DFT results

compound & space group & case & functional & formation energy [eV per atom] & experimental value \\
\hline
FeN (iron nitride) & F$\bar{4}$3m, cubic & - & DFT-r2SCAN & -0.16 & - \\
ScCu4Al & F-43m & - & DFT-r2SCAN & -0.31 & - \\
cubic pyrochlore Ca$_2$Ta$_2$O$_7$ & - & - & DFT-r2SCAN & -3.31 & - \\
Cu$_2$SiS$_3$ & Imm2, orthorhombic & spin-paired calculation & DFT-r2SCAN & -0.54 & - \\
BaAl2Si2O8 & P4222 & - & DFT-PBEsol & -2.91 & BaAl2Si2O8 (phase not stated): formation enthalpy = -4222.1 kJ/mol, or -3.3661 eV/atom (298 K) \\
TcAlGe (technetium aluminum germanide) & C2/c, monoclinic & - & DFT-r2SCAN & -0.38 & - \\
(H$_3$O)$_6$Sn$_2$SbCl$_{18}$·24H$_2$O & P$\bar{1}$, triclinic & spin-paired calculation & r2SCAN+rVV10 & -1.08 & - \\
Tl$_3$CrSe$_3$ (thallium chromium selenide) & P2$_1$/m, monoclinic & - & r2SCAN+rVV10 & -0.58 & - \\
Ta$_5$Te$_4$ (tantalum telluride) & I4/m, tetragonal & - & DFT-PBEsol & -0.19 & - \\
LaPd4B & Pnma & - & DFT-r2SCAN & -0.68 & - \\
ordered Sb$_2$Te$_{0.5}$Se$_{2.5}$ & Cm, monoclinic & - & r2SCAN+rVV10 & -0.25 & - \\
ordered Mg$_{0.5}$Zn$_{0.5}$As & Pca2$_1$, orthorhombic & - & DFT-r2SCAN & -0.38 & - \\